Computed values

* 4H-SiC (P63mc), C on Si's site next to Sc on Si's site, 4H polytype, charge -1, C1 symmetry, local vibrational mode: the 3rd highest of 5, in a phonon gap: DFT-r2SCAN (remark: its lab check passed, but had no case like this) isotope shift of the harmonic wavenumber (¹³C in place of ¹²C at the defect's C) -3.6 cm-1